Calculated properties

[ωB97X-D3(BJ)] gaseous LuI⁺, doublet, cation of: lutetium monoiodide: Lu–I distance = 2.588 angstrom